DFT results

According to r²SCAN, Al at the Σ11 (113)[1-10] symmetric tilt grain boundary in fcc Cu (substituting for Cu, 1.18 solute atoms per nm²) has a shortest Al-Cu contact of 2.54 Å, a Bader charge qB of the Al impurity of 1.62 e and an extra boundary-normal displacement of the grains compared with the clean boundary (positive = expansion) of 0.03 Å.